HSE06 on r²SCAN geometries predicts that an In atom (bonded to 5 O; to 6 O without the defect; 2.42 Å from the defect) at an O vacancy (charge +2; the missing O was bonded to 2 In, 1 Ga and 1 Zn; nearest metals Zn at 2.0 Å, In at 2.4 Å, Ga at 2.6 Å, In at 2.8 Å and Zn at 3.2 Å) in amorphous InGaZnO4 quenched at 3 K/ps (remark: such values missed their lab check, which had only other elements; a learned potential made the glass) has a C_Q (e²qQ/h) of ¹¹⁵In of 275 MHz.